Simulation summary

formula	symmetry	case	functional	remark	result
cubic nickel silicide Ni3Si	Pm-3m	one Br atom captured by the Si monovacancy, Br coordination: 12 Ni, incl. E_f(V_Si) vs. elemental Si, Br source: HBr, H2 released	RPBE on rescaled r2SCAN geometries	not checked against measurements	solution energy E_sol excluding zero-point energy 5.24 eV; solution energy including r2SCAN zero-point energy 5.24 eV
WSi2	I4/mmm	Os on W's site	RPBE on r2SCAN geometries	not checked against measurements; may not be converged with the cell's size	defect formation energy of dissolved Os, chemical potentials fixed by bulk Os and bulk W 0.78 eV
hexagonal molybdenum carbide MoC	P-6m2	Si replacing C (Si_{C})	PBEsol on r2SCAN geometries	not checked against measurements	heat of solution of silicon (references: bulk Si, diamond-phase carbon) 2.73 eV
orthorhombic titanium silicide TiSi	Pnma	Li at an interstitial site (Li_{i})	RPBE on r2SCAN geometries	not checked against measurements	heat of solution of Li from bulk lithium 2.68 eV